First-principles data

1. LiNbO3-type lithium tantalate, ruthenium replacing lithium: r²SCAN with HSE06 band edges (remark: a further charge may be stable) minimum stable charge q$_{min}$ -1 e
2. mixed-dimer (2×4) reconstruction of clean InP(001), reaction H2S(g) → SH* + H* (dissociative adsorption; SH goes to the In atom and H to the P atom) at the two atoms of one dimer (bare In and bare P), periodic surface cell, 2.77 nm²: r²SCAN+rVV10 Bader charge on the reacting In atom in the transition state 0.54 e, Bader charge on the reacting P atom in the transition state -0.82 e, Bader charge on the reacting S atom in the transition state -0.31 e, Bader charge on the reacting H atom in the transition state 0.15 e
3. clean (111) surface of nickel with adsorbed N,N-dimethyltrimethylsilylamine, adsorbed as the whole molecule, 1.20 per square nanometre: r²SCAN+rVV10 shortest N-Ni bond length between adsorbate and surface 2.20 Å, largest change in Si-N bond length on adsorption 0.079 Å, largest change in C-N bond length on adsorption 0.030 Å, largest change in Si-C bond length on adsorption -0.011 Å
4. cyclo[C(CHCH3)CHCHCHCH] adsorbed on Al/Ir-terminated IrAl(110): detailed balance with unit sticking on RPBE//rev-vdW-DF2 (remark: the same calculation in rev-vdW-DF2 missed its lab check on binding energies) log₁₀ of the desorption rate coefficient in s⁻¹ at 200 °C 10.2, log₁₀ of the desorption rate coefficient in s⁻¹ at 300 °C 11.7, log₁₀ of the desorption rate coefficient in s⁻¹ at 400 °C 12.7